First-principles data

HSE06 (partly with r²SCAN force constants) + T-matrix and Boltzmann transport run on 4H-SiC in P63mc, Hf on C's site, 4H polytype, hexagonal (h) C site, charge +2, Hf relaxed off the site, like an interstitial beside a vacancy, no free-carrier scattering, 1e20 defects/cm³, averaged over directions (remark: the same calculation in r2SCAN missed its lab check on dopants that give free carriers; the defect's scattering is probably a little low; from a small supercell, whose images affect the defect strongly) finished: loss of lattice thermal conductivity (LTC) at 300 K = 79 %, additional thermal resistivity at 300 K = 8.2 m K/kW